## low-cristobalite SiO₂(101) (single-silanol coverage: 4.9 nm⁻²), band of the Si-O stretch of O bonded to Hf and Si (mixed with the Hf-O stretch of O bonded to Hf and Si; one mode per cell) at the reacting site after the step Hf-O-H* + Zr(NMe2)4 → Hf-O-Zr(NMe2)3* + HNMe2 (earlier: HfCl4 binds at O-H and loses Cl as HCl, then H2O replaces the grafted group's Cl with OH, releasing HCl (three times)), cell area 1.6 nm²
r²SCAN+rVV10 results
remark: such values missed their lab check in r2SCAN+rVV10; the product may have lower forms
harmonic wavenumber: 1048 cm-1
harmonic wavenumber with D in place of H: 1041 cm-1

## zinc-blende GaP [F4̄3m], hydrogen interstitial, spin magnetic moments of 0 and 1 μB in charge states +1 and 0, respectively, metastable in charge state 0
DD-r²SCAN results
remark: one charge is never the lowest (negative U); such values missed their lab check
vertical emission energy if radiative (electron capture at charge +1): 0.43 eV
vertical photoionization energy (electron release from charge 0): 1.02 eV
vertical emission energy if radiative (hole capture at charge 0): 1.34 eV
vertical photoionization energy (hole release from charge +1): 1.92 eV

## pristine (110) surface of rutile SnO₂, ordered monolayer of the thiol C10H5F17S (R-SH → RS* + H*, R = 1H,1H,2H,2H-perfluorodecyl, H* on a surface anion), 2.33 × 10¹⁴ molecules/cm², 1 per cell
rev-vdW-DF2 results
remark: this kind of calculation missed its lab check; sensitive to the slab's thickness
monolayer thickness (from the uncoated surface's top atom to the molecules', not counting H): 9.8 Å

## Ti₂AlC [P6₃/mmc], N bound to the C vacancy, N coordinated by 6 Ti
r2SCAN results
remark: not checked against measurements
binding energy of interstitial N to the vacancy (positive if they attract, without zero-point energy): 4.01 eV
binding energy of interstitial N to the vacancy (positive if they attract, with zero-point energy): 4.01 eV

## silicon (100) surface (2×1) whose dimers each carry one hydrogen atom and one OH group, with all the groups on the same side of the row, Cl atom (bonded to Al; one of 2 alike) of intact adsorbed AlMeCl2, surface coverage 0.85 nm⁻²
PBEsol ΔSCF on r²SCAN+rVV10 geometries results
remark: not checked against measurements; the surface is metastable, as it has a lower form
core-level Cl 2p3/2 binding-energy shift (relative to Cl bonded to Al in gaseous AlMeCl2): -2.64 eV

## CH₃CH(CH₂)CH₃ adsorbed on Al/Ru-terminated RuAl(110), surface cell area 1.01 nm²
rev-vdW-DF2 results
remark: not checked against measurements; a forced packing, past saturation
mean formation energy per adsorbate (5.9 per nm², against CH4(g) and H2(g)): 2.85 eV
mean formation energy per adsorbate (6.9 per nm², against CH4(g) and H2(g)): 3.76 eV
mean formation energy per adsorbate (7.9 per nm², against CH4(g) and H2(g)): 4.85 eV

## C/CoAl(110) (Al/Co termination, I precoverage 3.3 nm⁻²), surface cell area 0.91 nm²
rev-vdW-DF2 results
shortest bond from adsorbate C to surface Co: 1.74 Å
shortest bond from adsorbate C to surface Al: 2.03 Å

## bare (110) surface of GaAs, etch step *GaBr + HBr(g) → *GaBr-Br + H (on 1 As), where Br is shared with Ga (HBr splitting its H-Br bond; once the site has reacted with 1 HBr), 1.35 nm² surface cell
r²SCAN+rVV10 results
remark: its k-points omit Γ, so the gap may be too wide
highest occupied level of the slab (before the step, relative to vacuum): -5.76 eV
lowest unoccupied level of the slab (before the step, relative to vacuum): -4.07 eV

## F diffusion along the bcc-W Σ13 (510)[001] symmetrical tilt grain boundary
RPBE results
remark: the same calculation in r2SCAN missed its lab check
energy of the substitutional F above the most stable state of F there: 0.17 eV
energy of the interstitial F above the most stable state of F there: 0.00 eV

## H abstraction step Rh(N,N′-dimethylacetamidinate)(CO)₂* → Rh(CH₃NC(CH₃)NCH₂)(CO)₂* + H* on rhodium(111) at a CH₃ precoverage of 6.4 nm⁻², 1.57 nm² cell, Me-amd: N,N'-dimethylacetamidinate
harmonic transition-state theory on RPBE//rev-vdW-DF2 results
remark: any barrier to entering the layer is left out; may be too fast, as any rise to the separated fragments isn't counted
log10 of the reaction probability per collision from the gas (300 °C, if the layer doesn't block it): -19.2

## WO3 [P21/c], Sc on W's site
DD-RSH-CAM results
remark: less sure for a partly filled d or f shell; a charge may not be stable
transition level above valence band (+2/+1): 1.61 eV
transition level below conduction band (+2/+1): 2.25 eV
transition level above valence band (+1/0): 1.61 eV
transition level below conduction band (+1/0): 2.25 eV

## crystalline ZnF₂ [P42/mnm], etch reaction ZnF2(s) + Hacnac(g) → ZnF(acnac)(g) + HF(g) (acnac = 4-iminopent-2-en-2-olate)
r²SCAN+rVV10 results
overall reaction energy per atom removed: 2.24 eV

## Ir2/Al(111), putative global minimum, including any reaction with the surface
RPBE results
remark: the same calculation in r2SCAN+rVV10 missed its lab check; it reacts with the surface, and a lower structure may well be missing
binding energy per atom against isolated adatoms (positive if bound): 0.11 eV
energy per atom relative to the bulk metal: -1.32 eV
binding energy per atom against free atoms (positive if bound): 7.85 eV

## Mo(110)/bcc-Ta(110) (coincidence interface, interfacial solute: Bi), Mo-site substitution (most open site), one solute atom every 0.63 nm², 9:8 lattice match of surface cells, rotated 19.5°, Ta under 1.1% and 1.1% strain
r2SCAN results
remark: not checked against measurements; an idealized interface, with no sites tried inside the Ta; an atom of the conductor has entered the other material
segregation energy from a substitutional site in bulk Mo (negative if bound): -0.30 eV

## amorphous In-Zn oxide (In:Zn = 1:5), O atom (bonded to 1 In and 3 Zn at 1.93 to 2.29 Å) (the higher in coupling of 2 such), defect-free, quenched sample 3
LAK on r²SCAN geometries results
remark: such values missed their lab check; a learned potential made the glass
quadrupole coupling C_Q of ¹⁷O: 1.98 MHz

## amorphous InGaZnO_x (In/Ga/Zn molar ratio 1/1/2), O atom (bonded to 1 In, 1 Ga and 1 Zn; 3.90 Å from the defect) at interstitial H (charge -1; as H on metal; nearest metals Zn at 1.8 Å, Zn at 1.8 Å, Zn at 2.5 Å, Zn at 2.7 Å and In at 3.0 Å)
r2SCAN results
remark: such values missed their lab check; a learned potential made the glass; usually not the lowest form at this charge
quadrupole coupling C_Q of ¹⁷O: 3.72 MHz
field-gradient asymmetry η: 0.55

## otherwise clean pseudomorphic Si₀.₅Ge₀.₅(001)-2×1 on Si (−2.0% in-plane strain), reaction NH* → N* + H* (decomposition of an adsorbed fragment; the group's H moves to a surface Ge atom that is bonded to its site) bridging neighbouring atoms of two dimers in one row (Si and Si), 2.36 nm² surface cell
transition-state theory on HSE06-D3(BJ)//r²SCAN+rVV10 results
remark: r2SCAN+rVV10 missed its lab check on barriers; one random arrangement of the alloy; the surface rearranged as it relaxed
log10 of the rate constant of crossing the barrier in s⁻¹ (400 °C): -2.7
log10 of the rate constant of crossing the barrier in s⁻¹ (600 °C): 0.9
log10 of the rate constant of crossing the barrier in s⁻¹ (800 °C): 3.2
log10 of the rate constant of crossing the barrier in s⁻¹ (1000 °C): 4.8

## alpha-Al2O3 [R-3c], Mg on Al's site next to Si on Al's site, charge -1, spin 1/2, about C1 symmetry, nucleus: O with 1 Si at 1.73 Å and 3 Al at 1.89 to 2.09 Å, 1.73 Å from the atom with the most spin
PBEsol on HSE06 geometries results
remark: this charge is never the stable one
isotropic ¹⁷O hyperfine coupling a: -97.4 MHz
axial ¹⁷O hyperfine coupling b (A∥ = a + 2b): -6.50 MHz
net spin on the atom (in its Voronoi cell): 0.048 electrons

## SiO2 on Si0.75Ge0.25(001) strained to Si, Si atom (bonded to 3 O at 1.61 to 1.65 Å and 1 Si at 2.52 Å; 1.3 Å from the defect's centre; 5.6 Å into the amorphous SiO2 from the other interface) at an O vacancy (charge 0; 5.6 Å into the amorphous SiO2 from the interface) in a stack
r²SCAN ΔSCF on HSE06 geometries results
remark: atoms' shifts narrowly missed their lab check; one small model of the interface; the alloy is an ordered stand-in; the frozen core made Si's shifts 12% too large in test molecules
core-level Si 2p binding-energy shift (relative to the same atom without the defect): -0.68 eV

## bare θ-TaN(0001), ending in Ta, O atom (bonded to 3 Ta of the surface; one of 2 alike) of reacted MoO2Cl2 (split into ClMo (on Ta), 2 × O (on Ta) and Cl (on Ta)), coverage 1.12 per nm²
r²SCAN ΔSCF on r²SCAN+rVV10 geometries results
remark: not checked against measurements; the surface is metastable, as it has a lower form; other products may be lower
core-level O 1s binding-energy shift (relative to O bonded to Mo in gaseous MoO2Cl2, after adding the adsorbate-free surface's work function): -2.87 eV
initial-state part of the O 1s shift (relative to O bonded to Mo in gaseous MoO2Cl2, after adding the adsorbate-free surface's work function): -0.39 eV
final-state (screening) part of the O 1s shift (relative to O bonded to Mo in gaseous MoO2Cl2, after adding the adsorbate-free surface's work function): -2.48 eV

## Ni [Fm3̄m], nickel-vacancy-assisted migration of nickel-site gallium, path: the lowest for long-range travel
RPBE results
remark: this method missed its lab check
lowest principal value of the saddle's elastic dipole less the ground state's orientation average (positive if it expands the crystal): -0.9 eV
middle principal value of the saddle's elastic dipole less the ground state's orientation average (positive if it expands the crystal): 0.0 eV
highest principal value of the saddle's elastic dipole less the ground state's orientation average (positive if it expands the crystal): 7.4 eV

## SiBr₃N(CH₃)₂–MoSi₂(110) adsorption system (tetragonal substrate, molybdenum/silicon surface termination)
r²SCAN+rVV10//rev-vdW-DF2 results
remark: the same calculation in rev-vdW-DF2 missed its lab check on binding energies; an adsorbate has partly split
harmonic free energy of adsorption at 10 Pa (200 °C): -0.77 eV
harmonic free energy of adsorption at 10 Pa (300 °C): -0.50 eV
harmonic free energy of adsorption at 10 Pa (400 °C): -0.23 eV

## the aqueous cleavage of the Hf-O bond of HfF3-OHf(OH)3 (a cluster model of HfO2) by H2O2 (keeping its O-O bond), 3 further explicit waters, etchant at 1 mol/L, a path on which the metal first binds the new group
ωB97M-V/C-PCM//B3LYP-D4 results
remark: this method missed its lab check; includes the metal's uptake of water; the metal may hold too few waters; forms with a further bridge, which can be much lower, were left out
Gibbs energy of the reactant complex relative to the separated reactants (25 °C): -147.0 kJ/mol
Gibbs energy of the first transition state relative to the separated reactants (Hf-O forms, 25 °C): -112.2 kJ/mol
Gibbs energy of the first intermediate relative to the separated reactants (with the bond whole and a new group other than water on the metal, 25 °C): -173.7 kJ/mol
Gibbs energy of the second transition state relative to the separated reactants (H transfer, 25 °C): -171.2 kJ/mol
Gibbs energy of the second intermediate relative to the separated reactants (with the bond whole and a new group other than water on the metal, 25 °C): -193.1 kJ/mol
Gibbs energy of the third intermediate relative to the separated reactants (with the bond whole and a new group other than water on the metal, 25 °C): -175.1 kJ/mol

## YAl3N4 [Cm], Pd on Al's site, an ordered alloy, on the 2a site with 4 N neighbours at a mean 1.95 Å
DD-RSH-CAM results
emission width at 300 K (electron capture at charge 0): 0.56 eV